{"compound": "ordered Hf2.5Ti1.5Zn", "space_group": "#38", "method": "BEEF-vdW", "remark": "doubtful: it includes the strain energy of another functional's geometry", "heat of formation [eV per atom]": 0.0}
{"compound": "IrNiSe4", "space_group": "#12", "system": "2D sheet, 2-layer", "method": "rVV10", "density of states N(E) averaged over approximately E_F ± 0.2 eV [states/eV per atom]": 0.656}
{"compound": "Cd4P7Te", "space_group": "#1", "system": "near configuration", "method": "PET-OMat-S (machine-learned potential)", "defect pairing energy (negative when pairing is favourable) [eV]": -0.683}
{"compound": "scheelite lutetium orthovanadate", "system": "point defect Y_Lu, substitution level 1/4", "method": "r2SCAN", "lattice constant a [Å]": 4.984, "lattice constant c [Å]": 11.04, "mean distance between the dopant and its 8 nearest neighbours [Å]": 2.353, "relative change in volume per atom [%]": 1.063}
{"compound": "ordered W0.5Mo0.5Al", "space_group": "#99", "system": "neutral point defect V_W, supercell of 32 atoms", "method": "r2SCAN+SOC", "density of states N(E) averaged over approximately E_F ± 0.4 eV [states/eV per atom]": 0.470}
{"compound": "BaNi2Ge(10-10) surface", "space_group": "#194", "system": "7.1-Å-thick slab", "method": "HSE06", "remark": "doubtful", "density of states N(E) averaged over approximately E_F ± 0.2 eV [states/eV per atom]": 0.500}
{"compound": "yttrium tetraboride", "space_group": "#127", "system": "point defect Mo_Y, substitution level 1/8", "method": "PBEsol", "substitutional energy [eV]": 5.1}
{"compound": "AcScTeO6", "space_group": "#149", "system": "neutral point defect V_O, relative to the pure elements, supercell of 27 atoms", "method": "mBEEF", "remark": "doubtful: it includes the strain energy of another functional's geometry", "defect formation enthalpy ΔH_f [eV]": 3.6}
{"compound": "Ta2RuNiSn2", "space_group": "I-42d", "method": "MACE-MPA-0 (machine-learned potential)", "cell volume per atom [Å3/atom]": 19}
{"compound": "ScPtAu", "space_group": "I4mm", "method": "PBEsol", "density of states N(E) averaged over approximately E_F ± 0.4 eV [states/eV per atom]": 0.475, "G_VRH [GPa]": 42.66, "E_Hill [GPa]": 117.2, "elastic constant C11 [GPa]": 172.6, "elastic constant C12 [GPa]": 155.4, "elastic constant C13 [GPa]": 122.7}
{"compound": "CaPdO3", "space_group": "#182", "method": "HSE06", "heat of formation [eV per atom]": -1.5}
{"compound": "AuSn5P4(100) surface", "space_group": "#139", "system": "7.8-Å-thick slab", "method": "PBEsol", "electron work function [eV]": 4.6}
{"compound": "TaNbW2", "space_group": "Fm-3m", "system": "(110) surface, 9.1 Å film", "method": "MS1", "density of states N(E) averaged over approximately E_F ± 0.2 eV [states/eV per atom]": 0.858}
{"compound": "Au9Ag2Sn", "space_group": "#123", "system": "neutral point defect Ag_Au (site 3 of 4), relative to the pure elements, supercell of 24 atoms", "method": "PBEsol", "defect formation enthalpy ΔH_f [eV]": -0.1}
{"compound": "Cu3AgHg2Sn2S4Se4", "space_group": "P1", "method": "r2SCAN", "alloy formation enthalpy from the P1 parent compounds Cu2HgSnS2Se2 and Ag2HgSnS2Se2 [meV/atom]": 7.299}
{"compound": "Pt5PdCu6(001) surface", "space_group": "#10", "system": "13.0-Å-thick slab", "method": "EAM (force field)", "γ_surf [J/m2]": 2.4}